DFT results

r2SCAN gives Mn5B3(114) surface (I4/mcm, #140) a surface energy of 2.53 J/m².
r2SCAN+U ΔSCF predicts that K2Sr3Br8 (C2/m) has a Ce³⁺ Stokes shift of 0.11 eV.
r2SCAN+rVV10 gives Bi4K5(001) surface (C2/m, #12) a surface energy of 0.31 J/m².
r2SCAN, against HSE06's band edges gives Ag_{i} in rankinite (Ca3Si2O7) a donor transition level below the conduction band minimum of 1.91 eV and an acceptor level above the VBM of 4.61 eV.
optB86b-vdW predicts that PbS3 (P21/m, #11) has a heat of formation of -0.23 eV per atom.
r2SCAN predicts that the (201) surface of Ti6Ga2N (P4/mmm) has a surface energy of 2.00 J/m².
r2SCAN+rVV10 predicts that InCa2(102) surface (Pnma, #62) (remark: perhaps lowered by a distortion) has a surface energy of 0.79 J/m².
r2SCAN predicts that Ir5Y2B4 (Fmmm, #69) has a volume of 13.8 Å³/atom.
r2SCAN gives Rh3BaSb2(100) surface (C2/m, #12) a surface energy of 0.84 J/m².
r2SCAN gives the (22-1) surface of Ba7YW8O32 (C2) a surface energy of 0.54 J/m².
Experimentally, Cu2ZnSiS4 (wurtz-stannite, Pmn21) has a smallest direct gap of 3.32 eV (300 K). HSE06 gives kesterite Cu2ZnSiS4 (I-4) a computed smallest direct gap of 2.99 eV.
r2SCAN, against HSE06's band edges predicts that Fe_{Bi} in V2Bi24O41 (P222, #16) has a donor transition level below the conduction band minimum of 2.10 eV, an acceptor level above the VBM of 2.23 eV and a trap depth of the deepest defect level, relative to the nearest band edge of 0.70 eV.
r2SCAN predicts that the (110) surface of KAlSe2 (I4/mcm) has a surface energy of 0.20 J/m².
HSE06 predicts that HgMg2Te3 (I-4m2, #119) has a computed smallest direct gap of 1.81 eV.
r2SCAN gives a neutral Mn vacancy in Mn2FeAl3 (P4/mmm) a change in total supercell magnetisation on introducing a vacancy of -1.96 μB.
PBEsol predicts that Ta5N6(10-12) surface (P63/mcm, #193) has a surface energy of 2.21 J/m².